Simulation summary

Q: What does SCAN+rVV10 give for the (100) surface of NaLiZnO2 [C2/m] (21.1 Å film)?
A: The E_vac − E_CBM is 2.01 eV.

Q: What does SCAN give for a neutral Pt_Ir center (next to 8 Al and 2 Cu) in Al8CuPtIr2 [P422] (24-atom cell)?
A: The electronic density of states near the Fermi level (within about 0.4 eV) is 0.401 states/eV per atom.